Computed values

r²SCAN gives AlSb:Sn (F-43m, [Sn] = 1.1×10²¹ cm⁻³, 6.25% of the Al sublattice) (periodic array of neutral dopants, at the undoped r2SCAN+rVV10 lattice, site symmetry -43m) (remark: not checked against measurements) a mean nearest-neighbor distance of Sn of 2.862 Å, a displacement of Sn from the lattice site of 0.00 Å and a mean nearest-neighbor distance of the replaced atom in the undoped host of 2.667 Å.